Crystal & System & Functional & Remark & avg. segregation energy per anti-site atom (ref. substitutional site in bulk NiAl, negative = attractive) [eV] \\
\hline
Al substituting for Ni at the asymmetric 35.4° grain boundary (1 -4 1)/(-11 -4 5) (Σ27) in CsCl-type NiAl & lowest arrangement found, 7.66 antisite atoms per nm² & GGA-PBEsol & not checked against measurements; may depend on the cell's size & -1.18 \\